Calculated properties

compound	functional	remark	activation barrier from reactants adsorbed at infinite separation [eV]
reaction Mo((CH3)3CN)2Cl2* + Zn(C2H5)* → Mo((CH3)3CN)2Cl* + Zn(C2H5)Cl* on Mo(110)	optB88-vdW//rev-vdW-DF2	the same calculation in rev-vdW-DF2 missed its lab check; the barrier may be far too high, as the path may not begin at the reactant's lowest pose; only an estimate, as no saddle converged; a reactant or product has no intact minimum	0.79
step from cyclo[CH(O)CH2CH2CHCHCH]* and O* (initial state) to cyclo[CCH(O)CH2CH2CHCH]* and OH* (final state) on the Ru(10-11) facet	rev-vdW-DF2	this method missed its lab check	1.25